Computed values

Within HSE06 + spin-orbit coupling, Sn substituting for Ge in the amorphous layer at the Ti0.33(Si,Ge)0.67/Si0.5Ge0.5 interface (site 4, coordinated by 2 Ti, 3 Ge and 1 Si, sample 4) is found to have an E_seg (bulk → site) of -0.522 eV and an electron Schottky barrier shift ΔφBn of -0.0251 eV.

Within PET-MAD (a learned potential, unrelaxed), S for Si in the film (site 8, with 9 Ti and 1 Si as neighbours) at a contact of amorphous Ti0.50Si0.50 on Si, sample 14 is found to have an E_seg (bulk → site) of -1.57 eV.

substitutional In on Si site 1 of plane 2, with 4 Si nearest neighbors, in sample 2 of an amorphous Ti0.33Si0.67 contact to Si was studied in HSE06 + spin-orbit coupling, where its E_seg (bulk → site) equals -0.632 eV and its electron Schottky barrier shift ΔφBn equals 0.0373 eV.

substitutional Al on Si site 4 of plane 4, with 4 Si nearest neighbors, in sample 9 of an amorphous Ti0.50Si0.50 contact to Si was studied in HSE06 + spin-orbit coupling, where its E_seg (bulk → site) equals -1.22 eV and its electron Schottky barrier shift ΔφBn equals 0.660 eV.

Within PET-MAD (a learned potential, unrelaxed), Se for Si in the film (site 30, with 7 Ti and 1 Si as neighbours) at a contact of amorphous Ti0.50(Si,Ge)0.50 on Si0.5Ge0.5, wide sample 9 is found to have an E_seg (bulk → site) of -1.68 eV.

Within HSE06 + spin-orbit coupling, P substituting for Si in atomic layer 1 (site 3, coordinated by 2 Ti, 2 Ge and 2 Si) in sample 4 of an amorphous Ti0.33(Si,Ge)0.67 contact on Si0.5Ge0.5 is found to have an E_seg (bulk → site) of -0.67 eV and an electron Schottky barrier shift ΔφBn of -0.0774 eV.

Ga substituting for Ge in plane 3 (site 5, 2 Ge and 2 Si neighbors) at the a-Ti0.50(Si,Ge)0.50/Si0.5Ge0.5 interface, wide sample 7 was studied in HSE06 (our DFT code, unrelaxed), where its E_seg (bulk → site) equals -0.334 eV and its electron Schottky barrier shift ΔφBn equals 0.299 eV.

the S_Ge substitutional defect with 1 Ti, 1 Ge and 2 Si nearest neighbors at site 3 in plane 3 of Si0.5Ge0.5/a-Ti0.62(Si,Ge)0.38 interface sample 3 was studied in HSE06 + spin-orbit coupling, where its E_seg (bulk → site) equals -2.40 eV and its electron Schottky barrier shift ΔφBn equals -0.514 eV.

Se for Si in plane 1 (site 1, with 4 Si as neighbours) at a contact of amorphous Ti0.33Si0.67 on Si, sample 3 was studied in PET-MAD (a learned potential, unrelaxed), where its E_seg (bulk → site) equals -0.588 eV.

antimony replacing silicon at site 2 (surrounded by 1 Zr and 4 Si) in atomic plane 2 of sample 2 of an amorphous Zr0.50Si0.50 contact on silicon was studied in r2SCAN (VASP, relaxed), where its E_seg (bulk → site) equals -1.04 eV, its electron Schottky barrier shift ΔφBn equals -0.227 eV and its dopant-induced volume change ΔV equals 7.91 Å^3.

Within PET-MAD (a learned potential, unrelaxed), sample 17 of the junction between amorphous Ti0.50Si0.50 and the underlying Si with one C atom in an interstice of the film (site 3, coordination shell of 3 Ti and 3 Si) is found to have an E_seg (bulk → site) of -1.42 eV.

Within PET-MAD (a learned potential, unrelaxed), substitutional Sb at Ge site 20, coordinated by 7 Ti, 1 Ge and 1 Si, on the film side of the a-Ti0.50(Si,Ge)0.50/Si0.5Ge0.5 interface (wide sample 6) is found to have an E_seg (bulk → site) of -0.223 eV.